When a GdRbSe2(0001) slab in R-3m (terminated by a half-occupied layer of Rb, with Se beneath, from the bulk band edges) is calculated with r²SCAN+rVV10, the ionization potential (IP) is 1.86 eV.
We ran r²SCAN on MgS in F-43m and found that its ΔEf is -1.65 eV/atom. In experiments on MgS (Fm-3m), the formation enthalpy is -346 kJ/mol (298.15 K).
We ran RPA+ on r²SCAN's orbitals on interstitial arsenic (As_i) diffusion in polar orthorhombic HfO2 (q = -1) (remark: this method missed its lab check) and found that its energy barrier to migration along [1 0 0] is 0.57 eV.
We ran r²SCAN with HSE06 band edges on H_i in Ta2Ca4O9 in P21/c (in the growth regime where the defect forms most readily) and found that its defect formation energy at mid-gap is 0.73 eV.